PBEsol run on ZrTa5 (Cmmm, #65) finished: average DOS within approximately ±0.2 eV of the Fermi level = 1.487 states/eV per atom, modulus of rigidity (Hill average) = 55.66 GPa, Young's modulus E in the Hill approximation = 151.4 GPa, orientationally averaged unscreened plasma frequency = 6.409 eV, direction-averaged ρλ = 5.662 10⁻¹⁶ Ω m², ν (Hill average) = 0.360
r2SCAN run on ordered In0.2Al0.8P0.8As0.2 (R3m, #160), +2% strain applied along the [1-100] axis finished: average strain perpendicular to the loading direction = -0.489 %
PET-OMat-S (machine-learned potential) run on Co3NiMn4 (Im-3m, #229) finished: E_f = -0.06 eV atom⁻¹
r2SCAN run on K2CaBr4 (C2/m, #12) (remark: doubtful) finished: electron effective mass = 0.39 mₑ
PBEsol run on Li2La4Pd3Pt3 (I4/mmm, #139) (remark: without LO-TO splitting) finished: highest Γ-point phonon frequency = 382 cm^-1
SOGGA11 run on YZrCu2Al2 (P-6m2, #187) finished: average DOS within approximately ±0.2 eV of the Fermi level = 0.809 states/eV per atom
r²SCAN+D3(BJ) run on Sc2SeSCl2 (Pmm2) finished: highest Gamma-point phonon wavenumber of the calculated cell = 337.4 cm^-1, energy relative to the composition-weighted average of ScSCl and ScSeCl in their Pmmn forms = 9.632 meV atom⁻¹
PET-MAD-S 1.6 (machine-learned potential) run on SrAuZn2Sn (Imm2, #44) finished: volume = 22.4 Å³ per atom
LDA run on Ba2ZrGeO6 (Fm-3m, #225), in the Ba2ZrSnO6 lattice finished: theoretical direct band gap = 2.723 eV
r2SCAN run on Lu2S2Te (Immm, #71) finished: low-frequency dielectric constant = 13.9
PBEsol on HSE06 bands + SOC run on ordered Mg0.5Cd0.5S0.5Te0.5 (R3m, #160), (0001)-plane biaxial strain: +1% finished: isotropically averaged electron mobility μ_e at 300 K = 339.8 cm2/V·s, electron mobility μ_n (avg. in strained plane, T = 300 K) = 327.8 cm2/V·s, electron mobility μ_e normal to the strain plane at 300 K = 363.9 cm2/V·s, p-type carrier mobility at 300 K (orientational average) = 85.97 cm2/V·s, μ_p (∥ strained plane, avg., 300 K) = 125.2 cm2/V·s, hole drift mobility perpendicular to the plane of strain (T = 300 K) = 7.563 cm2/V·s
vdW-DF-cx run on IrZn6 (Fm-3m, #225) finished: theoretical electronic band gap = 0.00 eV